Formula  System  Theory  Remark  Result
amorphous HfO₂ with 6.7 OH/nm²  reaction [C6H5N]H* + HfCp2Me2 → [C6H5N]Hf(C5H5)2Me* + CH4 (HfCp2Me2 = bis(cyclopentadienyl)dimethylhafnium) at a full inhibitor layer of aniline (bound by aniline + OH* → C6H6N* + H2O; 4.2 per nm²), less one molecule per cell,, 1.19 nm² cell, gas at 10 Pa  transition-state theory on rev-vdW-DF2//r2SCAN+rVV10  not checked against measurements; one patch of a glass that a learned potential made; with estimated vibrations  Arrhenius E_a of the reaction from the adsorbed state at 250 °C 1.77 eV; log10[k(250 °C)/s⁻¹] for the adsorbed precursor state reacting -6.2; decadic logarithm of the reverse reaction rate constant, k in s⁻¹, at 250 °C 1.4; base-10 logarithm of the reactive sticking coefficient, 250 °C -18.6
amorphous SiO₂ with 4.1 OH/nm²  reaction [C7H17NO2Si]H* + MoO2Cl2 → [C7H17NO2Si]MoO2Cl* + HCl at a full inhibitor layer of (3-aminopropyl)triethoxysilane (bound by APTES + H* → SiC7H18NO2* + C2H6O; 1.4 per nm²), less one molecule per cell,, 1.45 nm² cell, gas at 10 Pa  transition-state theory on rev-vdW-DF2//r2SCAN+rVV10  not checked against measurements; one patch of a glass that a learned potential made; the slab has a lower form; with estimated vibrations  Arrhenius E_a of the reaction from the adsorbed state at 400 °C 1.21 eV; log10[k(400 °C)/s⁻¹] for the adsorbed precursor state reacting 5.0; decadic logarithm of the reverse reaction rate constant, k in s⁻¹, at 400 °C 11.8; base-10 logarithm of the reactive sticking coefficient, 400 °C -6.5
clean (110) surface of tungsten  reaction CH3O3S* + H2 → MeSO3H + H* at a full inhibitor layer of methanesulfonic acid (bound by MeSO3H → CH3SO3* + ½ H2; 6.1 per nm²), 1.48 nm² cell, gas at 10 Pa  transition-state theory on rev-vdW-DF2//r2SCAN+rVV10  r2SCAN+rVV10 missed its lab check on layers' densities and losses; a higher saddle may lie on the way  Arrhenius E_a of the reaction from the adsorbed state at 250 °C 1.08 eV; log10[k(250 °C)/s⁻¹] for the adsorbed precursor state reacting 0.7; decadic logarithm of the reverse reaction rate constant, k in s⁻¹, at 250 °C 10.0; base-10 logarithm of the reactive sticking coefficient, 250 °C -12.2
Mo(110), with half a layer of O in threefold hollows (2×1)  reaction aniline → NHPh* + H* (by N-H scission, on the surface's metal atoms), 1.12 nm² cell, gas at 10 Pa  transition-state theory on r2SCAN+rVV10  this method missed its lab check on sticking probabilities  Arrhenius E_a of the reaction from the adsorbed state at 250 °C 0.96 eV; log10 of the pre-exponential factor for the reaction from the adsorbed state in s⁻¹ at 250 °C 12.7; log10[k(250 °C)/s⁻¹] for the adsorbed precursor state reacting 3.4; decadic logarithm of the reverse reaction rate constant, k in s⁻¹, at 250 °C -1.2; base-10 logarithm of the reactive sticking coefficient, 250 °C -2.4
β-Si₃N₄(0001) with mixed OH/NH termination (6.0 and 6.0 groups per nm², respectively)  reaction O-H* + MoO2Cl2 → O-MoO2Cl* + HCl at a full inhibitor layer of (dimethylamino)trimethylsilane (bound by SiMe3(NMe2) + H* → SiC3H9* + C2H7N; 2.0 per nm²), less one molecule per cell,, 1.50 nm² cell, gas at 10 Pa  transition-state theory on optB88-vdW//r2SCAN+rVV10  not checked against measurements; the slab has a lower form; with estimated vibrations  Arrhenius E_a of the reaction from the adsorbed state at 400 °C 0.71 eV; log10[k(400 °C)/s⁻¹] for the adsorbed precursor state reacting 7.9; decadic logarithm of the reverse reaction rate constant, k in s⁻¹, at 400 °C 10.2; Arrhenius activation energy for desorption of the gaseous product at 400 °C 0.24 eV; log10 k_des (k_des in s⁻¹) for the gaseous product at 400 °C 13.0; base-10 logarithm of the reactive sticking coefficient, 400 °C -3.3
Si(110), with one H on each top Si atom  reaction Si-H* + BCl3 → Si-Cl* + BHCl2, 1.25 nm² cell, gas at 10 Pa  transition-state theory on rev-vdW-DF2//r2SCAN+rVV10  this method missed its lab check on sticking probabilities  Arrhenius E_a of the reaction from the adsorbed state at 250 °C 0.92 eV; log10[k(250 °C)/s⁻¹] for the adsorbed precursor state reacting 2.6; decadic logarithm of the reverse reaction rate constant, k in s⁻¹, at 250 °C 1.1; base-10 logarithm of the reactive sticking coefficient, 250 °C -11.1
clean (0001) surface of ruthenium  reaction HfI4 → HfI3* + I* at a full inhibitor layer of ethanol (bound by EtOH → C2H5O* + ½ H2; 5.7 per nm²), less one molecule per cell,, 1.57 nm² cell, gas at 10 Pa  transition-state theory on r2SCAN+rVV10  not checked against measurements; from a constrained structure, not a true saddle; the inhibitors move aside, over an unknown barrier; the rate leaves out the wait in a deeper state, so may be far too fast; the top may be a constrained point on the way into the layer; with estimated vibrations  Arrhenius E_a of the reaction from the adsorbed state at 250 °C 0.01 eV; log10 of the pre-exponential factor for the reaction from the adsorbed state in s⁻¹ at 250 °C 12.1; log10[k(250 °C)/s⁻¹] for the adsorbed precursor state reacting 11.9; decadic logarithm of the reverse reaction rate constant, k in s⁻¹, at 250 °C -16.8; base-10 logarithm of the reactive sticking coefficient, 250 °C -2.3
clean TiN (100) facet  reaction Mo(PhEt)2 → C16H19Mo* + H* (by C-H scission, on the surface's metal atoms; Mo(PhEt)2 = bis(ethylbenzene)molybdenum) at a full inhibitor layer of butylphosphonic acid (bound by BuPO3H2 → PC4H10O3* + ½ H2; 5.6 per nm²), 1.78 nm² cell, gas at 10 Pa  transition-state theory on r2SCAN+rVV10  not checked against measurements; a surface atom is drawn up, over an unknown barrier; from a constrained structure, not a true saddle; its electronic state is in doubt; with estimated vibrations  Arrhenius E_a of the reaction from the adsorbed state at 250 °C 8.43 eV; log10 of the pre-exponential factor for the reaction from the adsorbed state in s⁻¹ at 250 °C 12.8; log10[k(250 °C)/s⁻¹] for the adsorbed precursor state reacting -68.4; base-10 logarithm of the reactive sticking coefficient, 250 °C -83.0
amorphous Al2O3 with 7.2 OH per nm²  reaction O-H* + Hf(NMe2)4 → O-Hf(NMe2)3* + HNMe2 (Hf(NMe2)4 = tetrakis(dimethylamido)hafnium) at a full inhibitor layer of bis(dimethylamino)dimethylsilane (bound by SiMe2(NMe2)2 + H* → SiC4H12N* + C2H7N; 1.8 per nm²), 1.11 nm² cell, gas at 10 Pa  transition-state theory on ωB97M-V//r2SCAN+rVV10  not checked against measurements; one patch of a glass that a learned potential made; the slab has a lower form; the top may be a constrained point on the way into the layer; with estimated vibrations  Arrhenius E_a of the reaction from the adsorbed state at 250 °C 0.15 eV; log10[k(250 °C)/s⁻¹] for the adsorbed precursor state reacting 6.7; decadic logarithm of the reverse reaction rate constant, k in s⁻¹, at 250 °C 3.8; base-10 logarithm of the reactive sticking coefficient, 250 °C -6.6